First-principles data

Compound & Space group & Theory & Result \\
\hline
Ti8B16H & P-6m2 & r2SCAN & energy of formation -1.01 eV per atom \\
Nb$_{10}$C$_{7}$ & #12 & r2SCAN & shear modulus 137 GPa; Young's modulus 345 GPa \\
Ag$_{2}$PbMgS$_{4}$ & #82 & r2SCAN & net moment 0.00 μB per atom \\
LiBi$_{3}$O$_{3}$SICl & #11 & r2SCAN+rVV10 & volume 20.0 Å³ per atom \\